Calculated properties

## RuCoPdNi (Pmmm)
PBE results
longest Ni–neighbour distance in the first coordination sphere: 2.709 Å